Simulation summary

When Cu2InAlSeS3 (space group P1) is calculated with PET-MAD-S 1.6 (machine-learned potential), the Hill shear modulus is 26.69 GPa, the polycrystalline Young's modulus (Hill) is 71.14 GPa, the highest Γ-point phonon frequency of the simulation cell is 412.5 1/cm, the mixing energy relative to Cu₂InAlS₄ and Cu₂InAlSe₄ in the I4̄ structure is 3.681 meV per atom, the Poisson's ratio from the Hill-averaged bulk and shear moduli is 0.333 and the v_L (polycrystal) is 4.870 km s⁻¹.
When Ga₂Sr₂Si₂PN₅ (space group P1) (constrained to the Sr₂Al₂Si₂PN₅ lattice) is calculated with DFT-r2SCAN, the static dielectric constant ε_0 is 13.1.
We ran GW (G₀W₀@HSE06) on YTlGeI6 (space group P312) and found that its calculated E_g is 4.13 eV.
When GaGe₂Sb (space group I4̄2d) is calculated with N12, the formation energy per atom is 0.03 eV atom⁻¹.
When ZnCd₂Mg₂Te₅ (space group I4̄m2) is calculated with DFT-PBEsol, the harmonic average of the effective mass of holes over crystal directions is 0.270 m0, the Hill shear modulus is 14.16 GPa, the polycrystalline Young's modulus (Hill) is 38.04 GPa, the C11 is 63.82 GPa and the C12 is 23.06 GPa.
We ran DFT-HSE06 on ZrWN (space group Imma) and found that its near-Fermi-level density of states (DOS, window half-width ≈ 0.2 eV) is 0.320 states/eV per atom.
When BaZnS2O8 (space group R-3) is calculated with DFT-r2SCAN, the average electron effective mass is 0.53 m0.
When Ga₅Ba (space group P6/mmm) is calculated with PET-OMat-S (machine-learned potential) (remark: without LO-TO splitting), the ω_max(Γ) is 139 1/cm.